BaIn$_{3}$Zn (space group I4mm), neutral interstitial B atom (B$_{\mathrm{i}}$), 25-atom simulation cell, with respect to the elemental phases by r²SCAN+SOC (remark: doubtful: it includes the strain energy of another functional's geometry) => energy of formation 2.70 eV
InMg$_{2}$N (space group R$\bar{3}$m), neutral antisite Mg on the In sublattice (Mg$_{\mathrm{In}}$), 28-atom simulation cell, with respect to the elemental phases by SOGGA (remark: doubtful: it includes the strain energy of another functional's geometry) => energy of formation 0.16 eV
Sb$_{3}$Se$_{4}$ (space group R$\bar{3}$m), neutral Se vacancy (V$_{\mathrm{Se}}$) (3-fold site), 49-atom supercell, Se-rich conditions by TM (remark: doubtful: it includes the strain energy of another functional's geometry) => energy of formation 1.01 eV
tritin tetraoxide (Sn$_{3}$O$_{4}$) (space group Pbam), neutral O vacancy (V$_{\mathrm{O}}$) (site 2 of 2), 42-atom supercell, Sn-rich conditions by DFT-r2SCAN => energy of formation 1.65 eV